DFT results

* CsTlAg2F6 (R3): r2SCAN shifted to the HSE06 gap calculated absorption threshold measured from the band-gap energy 0.61 eV, direct absorption onset at α = 10 μm⁻¹ 3.87 eV, α_direct at λ = 589 nm 0.00 per μm, η_max of an ideal 0.5 μm thick solar cell (direct transitions only) 5.4 %